Computed values

crystal  space group  method  remark  energy of mixing from TeS2 and MoS2 in the R-3m structure [meV/atom]
rhombohedral MoTe3S8  No. 166  HSE06  doubtful: it includes the strain energy of another functional's geometry  -2.272